Mn on Ga's site in zinc-blende GaSb (space group F-43m) (charge -1, 5 unpaired electrons) was studied in PBEsol (remark: the host's gap nearly or wholly closes in this functional), where its force constant k of the Mn–Sb stretch (4 nearest Sb atoms) equals 5.3 eV/Å².